DFT results

Within PET-MAD-S 1.6 (machine-learned potential), MoP (P63/mmc) (started as P63/mmc) is found to have a ΔE relative to the WC-type structure of 7.20 meV/atom.
Within revPBE, cubic WC (remark: doubtful: it includes the strain energy of another functional's geometry) is found to have a ΔE relative to the WC-type structure of 443.6 meV/atom.